Computed values

* rhombohedral HfZr2Ti2N5 in #166: SevenNet-l3i5 (machine-learned potential) (remark: without LO-TO splitting) top optical phonon 553 cm-1